DFT results

LaNi₃Pd₂ [P6/mmm] by r²SCAN → density of states at the Fermi energy 0.71 per eV per atom
La₂B₃C₂ [Cmmm] by r²SCAN → density of states at the Fermi energy 0.35 per eV per atom
Zr₃Mn₄Ge₄ [Immm] by r²SCAN → density of states at the Fermi energy 0.46 per eV per atom
ScHf₃Mo₈ [R3m] by r²SCAN → density of states at the Fermi energy 0.54 per eV per atom